Simulation summary

YNbO4 in P2/c, started as Pc
functional: PBE
remark: doubtful: it includes the strain energy of another functional's geometry
total energy with respect to the P2/c structure: -0.02 meV atom⁻¹